When calcium hydride iodide (CaHI) [P4/nmm, no. 129] is calculated with r2SCAN+rVV10, the hole mass (in the ab plane) is 2.2 m_e and the hole mass (along c) is 0.32 m_e.